{"formula": "SiGe", "sg": "P21", "xc": "DFT-HSE06", "calculated electronic band gap [eV]": 1.44, "measured": "Si0.5Ge0.5 (alloy, amorphous): optical gap 1.45 eV (film, hydrogenated a-Si,Ge:H, about 50 at.% Ge, glow discharge, Tauc plot)"}